Calculated properties

- alpha-GeTe, +1% strain applied along the [1-100] axis: MN12-SX calculated band gap Eg 1.31 eV; vs measured: unstrained GeTe (R3m): optical gap = 0.8 eV (crystalline, approximate absorption edge, probably Burstein-shifted above the true gap)
- LaInSi2 (space group P-3m1): DFT-HSE06 calculated band gap Eg 0.00 eV
- Cd3ZnS2Te2 (space group P3m1), at 3 GPa: DFT-HSE06 calculated band gap Eg 1.01 eV
- wurtzite MgSe (space group P6_3mc), biaxially strained by +2.4% in the (11-20) plane: DD-r2SCANH calculated band gap Eg 4.26 eV; vs measured: unstrained MgSe (zincblende, F-43m): band gap = 4.0 eV
- Sr2Cu2In (space group Immm): rev-vdW-DF2 calculated band gap Eg 0.00 eV
- chalcopyrite BeSiN2: r2SCANh calculated band gap Eg 4.93 eV
- Cd4Bi6O13 (space group Amm2), with the lattice vectors of Ca4Bi6O13: HISS calculated band gap Eg 3.40 eV
- Ti3Fe2Zn (space group P4/mmm), at 7.5 GPa: r2SCAN+rVV10 calculated band gap Eg 0.00 eV